Simulation summary

| formula | space group | method | remark | top zone-centre optical mode [cm^-1] |
|---|---|---|---|---|
| Co3Cu4 | I4mm | PET-OMat-S (machine-learned potential) | without LO-TO splitting | 273 |
| Rh4CuAl5 | P4/mmm | SevenNet-0 (machine-learned potential) | without LO-TO splitting | 361 |
| Cu$_{2}$La$_{4}$O | I4/mmm, No. 139 | PBEsol | without LO-TO splitting | 354 |
| Au$_{5}$CoIn$_{4}$ | Cm, No. 8 | r2SCAN | without LO-TO splitting | 196 |
| TaIr | I41/amd | PBEsol | without LO-TO splitting | 213 |
| Ag$_{6}$As$_{5}$Ba$_{2}$ | I4/mmm, No. 139 | PBEsol | without LO-TO splitting | 210 |
| Hf$_{4}$RhZr | P4/mmm, No. 123 | PBEsol | without LO-TO splitting | 164 |
| CrFe$_{5}$Ni$_{6}$ | C2/m, No. 12 | PET-OMat-S (machine-learned potential) | without LO-TO splitting | 279 |
| PtV$_{7}$ | I4/mmm, No. 139 | MEAM (force field) | without LO-TO splitting | 260 |
| Cr$_{2}$RuV$_{3}$ | P4/mmm, No. 123 | PET-OMat-S (machine-learned potential) | without LO-TO splitting | 343 |
| OSbSe | C2, No. 5 | rVV10 | without LO-TO splitting | 505 |
| Ge$_{2}$PdPt$_{3}$ | Pmc2$_{1}$, No. 26 | PBEsol | without LO-TO splitting | 283 |
| In3Ga2As2Sb3 | I-4m2 | SevenNet-0 (machine-learned potential) | without LO-TO splitting | 201 |
| Ca2TeCl2 | P-3m1 | vdW-DF3-opt2 | without LO-TO splitting | 227 |
| Co$_{7}$Nb$_{2}$ | C2/m, No. 12 | r2SCAN | doubtful; without LO-TO splitting | 382 |
| Mg$_{2}$RhSr | Cmcm, No. 63 | PBEsol | without LO-TO splitting | 274 |